DFT results

* tricobalt boride in P-3m1: PET-OMat-S (machine-learned potential) lowest optical-branch frequency at the BZ center (negative for an imaginary mode) 132.3 cm^-1
* HgMgS2 in P3m1, +2% uniaxial strain along [0001], other dimensions held: BLYP ΔE vs. the undeformed cell 2.667 meV per atom, uniaxial tensile stress (negative in compression) 1.562 GPa
* Ag$_4$SrPSb in R3m, biaxially strained by -2% in the (0001) plane: DFT-PBEsol strain component in the direction normal to (0001) 1.760 %
* Ge$_2$Sc$_2$STe$_4$ in Cm: DFT-PBEsol computed band gap 0.71 eV